Na₃MnH₆ [R3̄], -3.6% equibiaxial strain in (112̄0); HSE06; magnetic moment: 0.2 μB/atom
CoCrN₂ [P6₃mc]; PBEsol; formation energy per atom: -0.3 eV atom⁻¹